Calculated properties

Crystal & Case & Theory & Remark & Result \\
\hline
bare TiN(100) & reaction [C7H5O2]* + MoCl5 → Cl* + [C7H5O2]MoCl4* at a full inhibitor layer of benzoic acid (bound by PhCOOH → C7H5O2* + ½ H2; 5.6 per nm²), 1.78 nm² cell, gas at 10 Pa & transition-state theory on optB88-vdW//r²SCAN+rVV10 & not checked against measurements; each molecule is taken to wait as the bound ion; from a constrained structure, not a true saddle; its electronic state is in doubt; the adsorbed precursor is ionized, so this holds only at about one per cell; with estimated vibrations & log10 of the rate constant from the adsorbed state in s⁻¹ at 400 °C -62.8 \\
amorphous HfO2 film surface with an areal OH density of 6.7/nm² & reaction [C6H6N]* + InMe3 → Me* + [C6H6N]InMe2 (InMe3 = trimethylindium) at a full inhibitor layer of aniline (bound by aniline + OH* → C6H6N* + H2O; 4.2 per nm²), less one molecule per cell,, cell footprint 1.19 nm², gas pressure set to 10 Pa & transition-state theory on optB88-vdW//r²SCAN+rVV10 & not checked against measurements; from a constrained structure, not a true saddle; one patch of a glass that a learned potential made; the products lie above the transition state; with estimated vibrations & log10 of the rate constant from the adsorbed state in s⁻¹ at 250 °C 0.2 \\
Rh (111), bare & reaction Hf(NMe2)4 → Hf(NMe2)3* + NMe2* (Hf(NMe2)4 = tetrakis(dimethylamido)hafnium) at a full inhibitor layer of butanethiol (bound by BuSH → C4H9S* + ½ H2; 7.0 per nm²), cell footprint 0.99 nm², gas pressure set to 10 Pa & transition-state theory on optB88-vdW//r²SCAN+rVV10 & not checked against measurements; a structure isn't fully relaxed; a surface atom is drawn up, over an unknown barrier; from a constrained structure, not a true saddle; its electronic state is in doubt; r2SCAN+rVV10's magnetism here may be an artefact; the top may be a constrained point on the way into the layer; with estimated vibrations & log10 of the rate constant from the adsorbed state in s⁻¹ at 250 °C -38.7 \\
amorphous SiO2 film surface with an areal OH density of 4.1/nm² & reaction Mo(MeCp)(CO)2(NO) → Mo(MeCp)(CO)(NO)* + CO (Mo(MeCp)(CO)2(NO) = dicarbonyl(methylcyclopentadienyl)(nitrosyl)molybdenum) at a full inhibitor layer of bis(dimethylamino)dimethylsilane (bound by SiMe2(NMe2)2 + H* → SiC4H12N* + C2H7N; 2.1 per nm²), cell footprint 1.45 nm², gas pressure set to 10 Pa & transition-state theory on rev-vdW-DF2//r²SCAN+rVV10 & not checked against measurements; an unconfirmed saddle; one patch of a glass that a learned potential made; the slab has a lower form; with estimated vibrations & log10 of the rate constant from the adsorbed state in s⁻¹ at 250 °C -10.5 \\
hydroxylated w-ZnO(0001) with 5.6 bridging OH nm⁻² & reaction O-[C3H9Si]* + Hf(NMe2)4 → O-Hf(NMe2)3* + [C3H9Si]NMe2 (Hf(NMe2)4 = tetrakis(dimethylamido)hafnium) at a full inhibitor layer of (dimethylamino)trimethylsilane (bound by SiMe3(NMe2) + H* → SiC3H9* + C2H7N; 2.8 per nm²), cell footprint 1.44 nm², gas pressure set to 10 Pa & transition-state theory on optB88-vdW//r²SCAN+rVV10 & not checked against measurements; a higher saddle may lie on the way; from a constrained structure, not a true saddle; the polar slab has an unscreened field; with estimated vibrations & log10 of the rate constant from the adsorbed state in s⁻¹ at 250 °C -23.1 \\
bare Ru(0001) & reaction [C4H11O3Si]H* + Ru(EtCp)2 → [C4H11O3Si]Ru(EtCp)* + EtCpH (Ru(EtCp)2 = bis(ethylcyclopentadienyl)ruthenium) at a full inhibitor layer of butyltrihydroxysilane (bound by Si(nBu)(OH)3 → SiC4H11O3* + ½ H2; 5.1 per nm²), 1.57 nm² cell, gas at 10 Pa & transition-state theory on rev-vdW-DF2//r²SCAN+rVV10 & not checked against measurements; from a constrained structure, not a true saddle; with estimated vibrations & log10 of the rate constant from the adsorbed state in s⁻¹ at 250 °C -34.3 \\
W (110), bare & reaction [C4H9S]* + Si(OH)(OtBu)3 → OH* + [C4H9S]Si(OtBu)3 (Si(OH)(OtBu)3 = tris(tert-butoxy)(hydroxy)silane) at a full inhibitor layer of butanethiol (bound by BuSH → C4H9S* + ½ H2; 6.1 per nm²), less one molecule per cell,, cell footprint 1.48 nm², gas pressure set to 10 Pa & transition-state theory on optB88-vdW//r²SCAN+rVV10 & not checked against measurements; a surface atom is drawn up, over an unknown barrier; an inhibitor lifts off the surface, over an unknown barrier; from a constrained structure, not a true saddle; the reference layer relaxed to a lower form; with estimated vibrations & log10 of the rate constant from the adsorbed state in s⁻¹ at 250 °C -72.8 \\
amorphous MoO3 with 4.1 OH per nm² (a model of molybdenum's native oxide) & reaction O-[C4H12NSi]* + Ru(EtCp)2 → O-Ru(EtCp)* + [C4H12NSi]EtCp (Ru(EtCp)2 = bis(ethylcyclopentadienyl)ruthenium) at a full inhibitor layer of bis(dimethylamino)dimethylsilane (bound by SiMe2(NMe2)2 + H* → SiC4H12N* + C2H7N; 2.0 per nm²), 1.46 nm² cell, gas at 10 Pa & transition-state theory on optB88-vdW//r²SCAN+rVV10 & not checked against measurements; a structure isn't fully relaxed; from a constrained structure, not a true saddle; one patch of a glass that a learned potential made; with estimated vibrations & log10 of the rate constant from the adsorbed state in s⁻¹ at 250 °C -14.4 \\
wurtzite CoO(0001) with 5.7 bridging OH per nm² (a model of cobalt's native oxide) & reaction O-[C6H11]* + MoCl5 → O-MoCl4* + [C6H11]Cl* at a full inhibitor layer of 3-hexyne (bound by hexyne + H* → C6H11*; 2.8 per nm²), 1.40 nm² cell, gas at 10 Pa & transition-state theory on optB88-vdW//r²SCAN+rVV10 & not checked against measurements; a higher saddle may lie on the way; an unconfirmed saddle; other bonds change too; the adsorbed precursor is ionized, so this holds only at about one per cell; this method nearly closes the oxide's gap; with estimated vibrations & log10 of the rate constant from the adsorbed state in s⁻¹ at 400 °C -7.9 \\
Mo (110), bare & reaction MoO2Cl2 → MoO2Cl* + Cl* at a full inhibitor layer of pyridine (bound by pyridine → C5H4N* + ½ H2; 4.6 per nm²), cell footprint 1.54 nm², gas pressure set to 10 Pa & transition-state theory on optB88-vdW//r²SCAN+rVV10 & not checked against measurements; the adsorbed precursor is ionized, so this holds only at about one per cell; with estimated vibrations & log10 of the rate constant from the adsorbed state in s⁻¹ at 400 °C 4.1 \\
Si0.5Ge0.5(100) with OH on each dimer's Si and H on its Ge, on alternate sides of the row & reaction O-H* + RuO4 → O-RuO3(OH)*, cell footprint 1.22 nm², gas pressure set to 10 Pa & transition-state theory on rev-vdW-DF2//r²SCAN+rVV10 & this method missed its lab check on sticking probabilities; a lower path may exist; a lower, reacted state exists; an electron probably moves on adsorption; one random arrangement of the alloy; with estimated vibrations & log10 of the rate constant from the adsorbed state in s⁻¹ at 250 °C 8.6 \\
Cu (111), bare & reaction [C5H9O2]* + HfCl4 → Cl* + [C5H9O2]HfCl3* at a full inhibitor layer of pivalic acid (bound by tBuCOOH → C5H9O2* + ½ H2; 3.4 per nm²), cell footprint 1.48 nm², gas pressure set to 10 Pa & transition-state theory on rev-vdW-DF2//r²SCAN+rVV10 & not checked against measurements; from a constrained structure, not a true saddle; the top may be a constrained point on the way into the layer; with estimated vibrations & log10 of the rate constant from the adsorbed state in s⁻¹ at 250 °C 4.9; log10 of the gross forward rate per site in s⁻¹ at 250 °C, not corrected for the reverse reaction -5.7 \\
4H-SiC(0001) with 1 ML of H (one atop each surface Si) & reaction Si-H* + Hf(MeCp)2Me(OMe) → Si-Me* + HfH(MeCp)2(OMe) (Hf(MeCp)2Me(OMe) = methoxo(methyl)bis(methylcyclopentadienyl)hafnium), cell footprint 0.98 nm², gas pressure set to 10 Pa & transition-state theory on optB88-vdW//r²SCAN+rVV10 & r2SCAN+rVV10 missed its lab check on sticking probabilities; a lower path may exist; on the hexagonally stacked one of this polytype's two terraces; with estimated vibrations & log10 of the rate constant from the adsorbed state in s⁻¹ at 250 °C -14.9 \\
hydroxylated hexagonal La2O3(0001) slab with a surface OH concentration of 10.0 nm⁻² & reaction [C6H6N]* + Ru(EtCp)2 → EtCp* + [C6H6N]Ru(EtCp) (Ru(EtCp)2 = bis(ethylcyclopentadienyl)ruthenium) at a full inhibitor layer of aniline (bound by aniline + OH* → C6H6N* + H2O; 3.3 per nm²), less one molecule per cell,, cell footprint 1.20 nm², gas pressure set to 10 Pa & transition-state theory on rev-vdW-DF2//r²SCAN+rVV10 & not checked against measurements; from a constrained structure, not a true saddle; the constraint may raise the top; the slab has a lower form; the surface has many forms, and lower ones may exist; the true top may be higher; with estimated vibrations & log10 of the rate constant from the adsorbed state in s⁻¹ at 250 °C -28.0 \\
2×1 reconstruction of Si(100) with one NH2 and one H coadsorbed on each dimer and NH2 at the same end of every dimer in a row & reaction Si-H* + RuCp2 → Si-Ru(C5H5)* + CpH (RuCp2 = bis(cyclopentadienyl)ruthenium), cell footprint 1.18 nm², gas pressure set to 10 Pa & transition-state theory on optB88-vdW//r²SCAN+rVV10 & r2SCAN+rVV10 missed its lab check on sticking probabilities & log10 of the rate constant from the adsorbed state in s⁻¹ at 250 °C -6.2 \\